When a substitutional S impurity at the P site (S_P) in Pd4Sr2PSb3 in P-4m2 (1 out of 4) is calculated with PET-OMat-S (machine-learned potential), the substitution energy is -0.13 eV.

When a substitutional Ir impurity at the Cd site (Ir_Cd) in CdP2 in Pna21 (1 out of 16) is calculated with MS0 (remark: doubtful: it includes the strain energy of another functional's geometry), the substitution energy is 1.89 eV.

When a substitutional Hf impurity at the Y site (Hf_Y) in Zn4RhY in F-43m (1 out of 4) is calculated with HSE06 (remark: doubtful: it includes the strain energy of another functional's geometry), the substitution energy is 1.23 eV.

When a substitutional Au impurity at the Zn site (Au_Zn) in ZnHg2MgTe4 in P3m1 (1 out of 4) is calculated with mBEEF (remark: doubtful: it includes the strain energy of another functional's geometry), the substitution energy is 1.04 eV.

When a substitutional La impurity at the Sr site (La_Sr) in Rh2SrAs2 in P21/c (1 out of 8) is calculated with LDA (remark: doubtful: it includes the strain energy of another functional's geometry), the substitution energy is -0.34 eV.

When a substitutional Pb impurity at the In site (Pb_In) (site 2 of 2) in AlGa2In3As6 in P2 (1 out of 6) is calculated with HSE06 (remark: doubtful: it includes the strain energy of another functional's geometry), the substitution energy is 1.63 eV.

When a substitutional C impurity at the N site (C_N) (site 3 of 4) in ZrHf6N7 in C2/m (1 out of 21) is calculated with r2SCAN (remark: doubtful), the substitution energy is 0.94 eV.

When a substitutional Nb impurity at the Ti site (Nb_Ti) (site 1 of 2) in D024 Pd3Ti (1 out of 12) is calculated with HSE06 (remark: doubtful: it includes the strain energy of another functional's geometry), the substitution energy is 1.12 eV.

We ran MS-PBEl on Sn substituting for Sb (next to 3 Pt) in Ba2PtCuSb2 in P-6m2 (1 in 8) (remark: doubtful: it includes the strain energy of another functional's geometry) and found that its substitution energy is 0.78 eV.

We ran PBEsol on a substitutional Ga impurity at the Mg site (Ga_Mg) in ZrMg2O4 in I41/amd (1 out of 8) and found that its substitution energy is 4.19 eV.

When In substituting for Mg in MgLa5Sc2 in I4mm (1 in 4) is calculated with rev-vdW-DF2 (remark: doubtful: it includes the strain energy of another functional's geometry), the substitution energy is -0.71 eV.

When a substitutional As impurity at the Se site (As_Se) (site 6 of 7) in MoW3SSe7 in Pm (1 out of 14) is calculated with r2SCAN+rVV10, the substitution energy is 1.55 eV.

When a substitutional Mo impurity at the Nb site (Mo_Nb) in Cu2Nb in P6/mmm (1 out of 12) is calculated with LDA (remark: doubtful: it includes the strain energy of another functional's geometry), the substitution energy is 0.85 eV.

When Br substituting for Te (site 2 of 3) in Mg2Cd3Se2Te3 in Cm (1 in 9) is calculated with WC (remark: doubtful: it includes the strain energy of another functional's geometry), the substitution energy is 0.40 eV.

When a substitutional Te impurity at the Se site (Te_Se) in SnInNi3Se2 in R-3m (1 out of 8) is calculated with PBEsol, the substitution energy is 0.74 eV.

We ran PET-OMAD-S (machine-learned potential) on Pt substituting for Cu in Ba2CuO3 in Immm (1 in 5) and found that its substitution energy is 0.00 eV.

When a substitutional Fe impurity at the Ti site (Fe_Ti) in D022 Al3Ti in I4/mmm (1 out of 9) is calculated with HSE06 (remark: doubtful), the substitution energy is 1.54 eV.

We ran r2SCAN+D3(BJ)-ATM on a substitutional B impurity at the Al site (B_Al) in cubic AlSb (1 out of 27) and found that its substitution energy is 2.15 eV.

We ran PBEsol on Lu substituting for Y (next to 12 Si) in Y2RhSi3 in P63/mmc (1 in 8) and found that its substitution energy is 0.32 eV.

When Cd substituting for Al in Ca2AlO4 in I4/mmm (1 in 5) is calculated with PBEsol, the substitution energy is 7.62 eV.

When a substitutional Zn impurity at the Pd site (Zn_Pd) in AuPdRhZr in Pmmm (1 out of 8) is calculated with r2SCAN, the substitution energy is 1.74 eV.

When a substitutional Te impurity at the Bi site (Te_Bi) in BiCu2O4 in C2/c (1 out of 4) is calculated with r2SCAN, the substitution energy is 1.13 eV.

We ran MS-PBEl on a substitutional Cd impurity at the Zn site (Cd_Zn) (site 2 of 3) in Zn5Ba in Cmcm (1 out of 20) (remark: doubtful: it includes the strain energy of another functional's geometry) and found that its substitution energy is 0.23 eV.

When a substitutional Si impurity at the P site (Si_P) in GaBPSb in P3m1 (1 out of 9) is calculated with MACE-MPA-0 (machine-learned potential), the substitution energy is 1.05 eV.